Simulation summary

Q: What does r2SCAN+rVV10 give for a Pca2_1 HfO2 (110) slab in vacuum (8 cation layers) (polar axis c, with 1 × (O added as a peroxide) on each face per 36 Å² cell) (remark: not checked against measurements)?
A: The effective coordination number in cation layer 1 (counted from the surface, mean of both faces) is 5.9, the effective coordination number in cation layer 2 (counted from the surface, mean of both faces) is 6.5, the effective coordination number in cation layer 3 (counted from the surface, mean of both faces) is 6.8 and the effective coordination number in cation layer 4 (counted from the surface, mean of both faces) is 6.8.

Task: estimate the r2SCAN+rVV10 result for an unsupported (101) slab of rutile GeO2 (space group P42/mnm) containing 10 cation layers (bare) (remark: not checked against measurements).
Answer: effective coordination number in cation layer 1 (counted from the surface, mean of both faces) 4.1, effective coordination number in cation layer 2 (counted from the surface, mean of both faces) 6.0, effective coordination number in cation layer 3 (counted from the surface, mean of both faces) 6.0, effective coordination number in cation layer 4 (counted from the surface, mean of both faces) 6.0 and effective coordination number in cation layer 5 (counted from the surface, mean of both faces) 6.0

Task: estimate the r2SCAN+rVV10 result for a freestanding (0001)-oriented film of wurtzite ZnO (P63mc, 6 cation layers thick) (2×2 cell, with 1 × (OH⁻ added on the positive face and H⁺ added on the negative face) per 36 Å² cell) (remark: not checked against measurements).
Answer: effective coordination number in cation layer 1 (counted from the polarization's positive face) 3.5, effective coordination number in cation layer 2 (counted from the polarization's positive face) 3.8, effective coordination number in cation layer 3 (counted from the polarization's positive face) 3.9, effective coordination number in cation layer 4 (counted from the polarization's positive face) 3.9, effective coordination number in cation layer 5 (counted from the polarization's positive face) 3.9 and effective coordination number in cation layer 6 (counted from the polarization's positive face) 3.7